Calculated properties

When UNSe (P4/nmm, #129) is calculated with r²SCAN, the volume per atom is 17.4 Å³ per atom.

We ran r²SCAN on Ru2CuAu (Pmm2) and found that its magnetization M is 0.00 μB/atom.

When ScCo3C (Pm-3m, #221) (spin-unpolarized) is calculated with r²SCAN, the shear modulus is 105 GPa and the Young's modulus is 273 GPa.

When Ta3Sb2O10F (P1, #1) is calculated with r²SCAN+rVV10, the shear modulus is 41 GPa and the Young's modulus is 100 GPa.

When MgAl2S4 (I-42d, #122) is calculated with r²SCAN, the magnetization M is 0.00 μB/atom.

When Ba2AgWO6 (I4/m, #87) is calculated with r²SCAN, the E_f is -2.36 eV atom⁻¹.

When Ba2PdTe2 (Ibam) is calculated with PBE, the magnetization M is 0.00 μB/atom.

When Li2MnTiO4 (I-4m2, #119) is calculated with r²SCAN+U, the magnetization M is 0.00 μB/atom.